With r2SCAN meta-GGA, we obtain for Mo1 Nb1 S8 W2 in P3m1 (under 4 GPa pressure) (remark: doubtful) a density of states within about 0.4 eV of the Fermi level of 0.179 states/eV per atom.

Calculations on IrCoNi2Si8 in P2/m with MS2 yield a density of states within about 0.4 eV of the Fermi level of 0.206 states/eV per atom.